Computed values

HSE06 on r2SCAN+rVV10 geometries run on layered hexagonal polymorph of GaN (kept unbuckled) with calcium on 18.8% of the metal sites and 6.25% of the nitrogen sites vacant for charge balance, zero pressure, one Ga39Ca9N45 SQS (remark: not checked against measurements) finished: ΔEv relative to wurtzite (anion alignment) = 0.40 eV, CBM offset from the wurtzite phase with alignment at the anions = 0.36 eV
HSE06 on r2SCAN+rVV10 geometries run on rock salt ZnO with Na on 4.17% of the cation sites and Ga on 4.17% of the cation sites, stress-free, one quasi-random Zn44Na2Ga2O48 cell (remark: not checked against measurements) finished: ΔEv relative to wurtzite (anion alignment) = 0.02 eV, CBM offset from the wurtzite phase with alignment at the anions = 0.25 eV